Simulation summary

We ran r2SCAN on CuSeO4·H2O (P-1, triclinic) and found that its elastic constant (C11) is 96.0 GPa, its elastic constant (C12) is 32.3 GPa, its elastic constant (C13) is 20.8 GPa, its elastic constant (C22) is 97.6 GPa, its elastic constant (C23) is 33.4 GPa and its elastic constant (C33) is 63.6 GPa.